First-principles data

1. Cu2NiO4 (space group #74): SevenNet-0 (machine-learned potential) (remark: doubtful: it relaxed to a cell whose proportions differ from the given one's by over 8%) shear modulus (Hill average) 19.42 GPa, Young's modulus (Hill average) 55.42 GPa, highest zone-centre vibration of the computed cell 495.2 cm⁻¹, energy of mixing from Ni3O4 and Cu3O4 in the Fd-3m structure -20.42 meV/atom, Poisson's ratio (Hill average) 0.427, longitudinal speed of sound in a polycrystal 5.130 km/s
2. In4AlPAs4 (space group #160): PET-MAD-S 1.6 (machine-learned potential) shear modulus (Hill average) 27.92 GPa, Young's modulus (Hill average) 72.57 GPa, Poisson's ratio (Hill average) 0.299, Vickers hardness (empirical estimate) 4.216 GPa, longitudinal speed of sound in a polycrystal 4.383 km/s, transverse speed of sound in a polycrystal 2.345 km/s
3. Li3Al2GaO6 (space group C2/m): MACE-MPA-0 (machine-learned potential) shear modulus (Hill average) 95.94 GPa, Young's modulus (Hill average) 237.4 GPa, highest zone-centre vibration of the computed cell 643.6 cm⁻¹, energy of mixing from LiAlO2 and LiGaO2 in the R-3m structure 3.079 meV/atom, Poisson's ratio (Hill average) 0.237, longitudinal speed of sound in a polycrystal 8.473 km/s
4. Y2PS (space group #123): AM05 shear modulus (Hill average) 66.27 GPa, Young's modulus (Hill average) 161.8 GPa
5. InAlAsBi (space group #8): DFT-PBE shear modulus (Hill average) 22.58 GPa, Young's modulus (Hill average) 57.59 GPa, Poisson's ratio (Hill average) 0.275, longitudinal speed of sound in a polycrystal 3.593 km/s, transverse speed of sound in a polycrystal 2.001 km/s, elastic Debye temperature 210.4 K
6. CdHg3S4 (space group #215): Stillinger-Weber (force field) shear modulus (Hill average) 28.14 GPa, Young's modulus (Hill average) 73.99 GPa, energy of mixing from HgS and CdS in the F-43m structure 0.033 meV/atom, Poisson's ratio (Hill average) 0.315, longitudinal speed of sound in a polycrystal 3.862 km/s, transverse speed of sound in a polycrystal 2.008 km/s
7. Hg5Se4Te (space group #119): MACE-MPA-0 (machine-learned potential) shear modulus (Hill average) 13.76 GPa, Young's modulus (Hill average) 36.93 GPa, elastic constant C11 63.53 GPa, elastic constant C12 21.15 GPa, elastic constant C13 34.05 GPa, elastic constant C33 45.90 GPa
8. AgCuAs2S2 (space group #31): PET-OMAD-S (machine-learned potential) shear modulus (Hill average) 17.37 GPa, Young's modulus (Hill average) 47.87 GPa
9. TiCrC2 (space group #166): SevenNet-l3i5 (machine-learned potential) shear modulus (Hill average) 124.5 GPa, Young's modulus (Hill average) 320.4 GPa, elastic constant C11 407.5 GPa, elastic constant C12 171.7 GPa, elastic constant C13 179.1 GPa, elastic constant C33 385.3 GPa
10. SnGe2CSi8 (space group #5): PET-OMAD-S (machine-learned potential) shear modulus (Hill average) 48.47 GPa, Young's modulus (Hill average) 123.3 GPa, highest zone-centre vibration of the computed cell 598.2 cm⁻¹, energy of mixing from SnGeSi4 and GeCSi4 in the C2221 structure 70.09 meV/atom, Poisson's ratio (Hill average) 0.272, Vickers hardness (empirical estimate) 7.319 GPa
11. CaIrS3 (space group #63): SevenNet-l3i5 (machine-learned potential) shear modulus (Hill average) 29.05 GPa, Young's modulus (Hill average) 78.33 GPa, highest zone-centre vibration of the computed cell 384.3 cm⁻¹, Poisson's ratio (Hill average) 0.348, longitudinal speed of sound in a polycrystal 4.660 km/s, transverse speed of sound in a polycrystal 2.250 km/s
12. W2Co2BAs (space group #31): MACE-MPA-0 (machine-learned potential) shear modulus (Hill average) 111.5 GPa, Young's modulus (Hill average) 298.4 GPa, highest zone-centre vibration of the computed cell 511.0 cm⁻¹, Poisson's ratio (Hill average) 0.338, longitudinal speed of sound in a polycrystal 5.803 km/s, transverse speed of sound in a polycrystal 2.872 km/s
13. Mg4SnGeSi2N8 (space group #1): PET-OMAD-S (machine-learned potential) shear modulus (Hill average) 83.88 GPa, Young's modulus (Hill average) 212.7 GPa, highest zone-centre vibration of the computed cell 836.9 cm⁻¹, energy of mixing from Mg2GeSiN4 and Mg2SnSiN4 in the Pc structure 8.008 meV/atom
14. Ga4AlSb5 (space group #160): PET-MAD-S 1.6 (machine-learned potential) shear modulus (Hill average) 27.83 GPa, Young's modulus (Hill average) 70.27 GPa, elastic constant C11 91.96 GPa, elastic constant C12 30.59 GPa, elastic constant C13 24.92 GPa, elastic constant C33 98.43 GPa
15. AuCuSn2 (space group #149): PET-OMAD-S (machine-learned potential) shear modulus (Hill average) 25.57 GPa, Young's modulus (Hill average) 69.74 GPa, elastic constant C11 108.5 GPa, elastic constant C12 77.92 GPa, elastic constant C13 59.23 GPa, elastic constant C33 161.7 GPa
16. Fe2CoNi (space group #63): PET-OMat-S (machine-learned potential) shear modulus (Hill average) 60.49 GPa, Young's modulus (Hill average) 163.1 GPa, Poisson's ratio (Hill average) 0.348, longitudinal speed of sound in a polycrystal 5.589 km/s, transverse speed of sound in a polycrystal 2.696 km/s, elastic Debye temperature 400.4 K